At the HSE06 with independent particles level, Sr(N$_{3}$)$_{2}$ (#70) (wavelength: 589) shows an absorption coefficient at 589 nm on HSE06's bands of 0 per μm, an electronic permittivity by independent particles on HSE06's bands of 3.37 and a Abbe number on HSE06's bands of 26.2.

At the HSE06 with independent particles level, MgZnO$_{2}$ (#156) (wavelength: 589) shows an absorption coefficient at 589 nm on HSE06's bands of 0 per μm, an electronic permittivity by independent particles on HSE06's bands of 3.01 and a Abbe number on HSE06's bands of 27.2.